DFT results

r²SCAN predicts that Sr2Y3Sn4 (P21/c, monoclinic) has a states at Fermi level with spin-orbit coupling of 0.23 per eV per atom. r²SCAN predicts that CrFeIr6 (P-6m2) has a states at Fermi level with spin-orbit coupling of 0.80 per eV per atom and a cohesive energy with spin-orbit coupling of 5.94 eV/atom. r²SCAN predicts that ScNi2Ir (P4/mmm, tetragonal) has a states at Fermi level with spin-orbit coupling of 0.74 per eV per atom and a cohesive energy with spin-orbit coupling of 5.35 eV/atom. r²SCAN gives IrGa3 (Cmcm, orthorhombic) a states at Fermi level with spin-orbit coupling of 0.31 per eV per atom. r²SCAN gives YIr2Ga3 (Cmcm, orthorhombic) a states at Fermi level with spin-orbit coupling of 0.34 per eV per atom. r²SCAN predicts that Ca4Au9Al13 (P-6m2) has a states at Fermi level with spin-orbit coupling of 0.35 per eV per atom. r2SCAN+rVV10 predicts that B2 dysprosium monoantimonide has a states at Fermi level with spin-orbit coupling of 0.41 per eV per atom. r²SCAN gives W2AlGe3 (P4mm, tetragonal) a states at Fermi level with spin-orbit coupling of 0.34 per eV per atom. r²SCAN gives MgPtZn (Imma, orthorhombic) a states at Fermi level with spin-orbit coupling of 0.31 per eV per atom and a cohesive energy with spin-orbit coupling of 3.44 eV/atom. r²SCAN predicts that Zr4IrGa (I422, tetragonal) has a states at Fermi level with spin-orbit coupling of 0.79 per eV per atom. r²SCAN gives La3IrPd (P-1) a states at Fermi level with spin-orbit coupling of 0.88 per eV per atom. r²SCAN gives Ca8Pd3Pt2 (Cmmm, orthorhombic) a states at Fermi level with spin-orbit coupling of 0.32 per eV per atom. r²SCAN predicts that LaVOTe2 (C2/m) has a states at Fermi level with spin-orbit coupling of 0.40 per eV per atom. r²SCAN gives Rh3Pt3B2 (Cmcm) a states at Fermi level with spin-orbit coupling of 0.66 per eV per atom and a cohesive energy with spin-orbit coupling of 5.67 eV/atom. r2SCAN+rVV10 predicts that InSn4Te5 (R-3m) has a states at Fermi level with spin-orbit coupling of 0.30 per eV per atom. r²SCAN predicts that La2IrPdAg (P4/nmm, tetragonal) has a states at Fermi level with spin-orbit coupling of 0.34 per eV per atom. r²SCAN gives Fe3W4N8 (C2/m) a states at Fermi level with spin-orbit coupling of 0.28 per eV per atom and a cohesive energy with spin-orbit coupling of 5.87 eV/atom. r2SCAN+rVV10 gives Bi3InTe4 (Pm, monoclinic) a states at Fermi level with spin-orbit coupling of 0.17 per eV per atom. r²SCAN gives La3RuPt (Pnma, orthorhombic) a states at Fermi level with spin-orbit coupling of 0.71 per eV per atom and a cohesive energy with spin-orbit coupling of 5.24 eV/atom. r2SCAN+rVV10 gives Ba2BiMgSe5 (Cmc21, orthorhombic) a states at Fermi level with spin-orbit coupling of 0.59 per eV per atom. r²SCAN predicts that Sr2PtCuAl4 (Amm2, orthorhombic) has a states at Fermi level with spin-orbit coupling of 0.45 per eV per atom. r²SCAN gives CaAu4Ge2 (C2/m) a states at Fermi level with spin-orbit coupling of 0.20 per eV per atom. r2SCAN+rVV10 gives Ba2PtBiN (P4/mmm) a states at Fermi level with spin-orbit coupling of 0.29 per eV per atom. r²SCAN gives ScNi2Au (P4/mmm, tetragonal) a states at Fermi level with spin-orbit coupling of 0.17 per eV per atom. r²SCAN predicts that Th7Pt3 (P63mc) has a states at Fermi level with spin-orbit coupling of 1.05 per eV per atom. r²SCAN predicts that Pd3Au2B (Immm, orthorhombic) has a states at Fermi level with spin-orbit coupling of 0.31 per eV per atom. r²SCAN gives Zr6AuTe2 (P-62m) a states at Fermi level with spin-orbit coupling of 0.47 per eV per atom. r²SCAN gives Au2Be (I4/mmm, tetragonal) a states at Fermi level with spin-orbit coupling of 0.24 per eV per atom. r²SCAN predicts that FeNi2Pt3 (Cmmm, orthorhombic) has a states at Fermi level with spin-orbit coupling of 0.78 per eV per atom and a cohesive energy with spin-orbit coupling of 5.08 eV/atom. r²SCAN gives Ta2NiPd6 (Fmmm) a states at Fermi level with spin-orbit coupling of 0.74 per eV per atom. r²SCAN predicts that Pd2AgSb (Fm-3m, cubic) has a states at Fermi level with spin-orbit coupling of 0.49 per eV per atom. r²SCAN predicts that MgNiPt2 (P4/mmm, tetragonal) has a states at Fermi level with spin-orbit coupling of 0.54 per eV per atom and a cohesive energy with spin-orbit coupling of 4.59 eV/atom.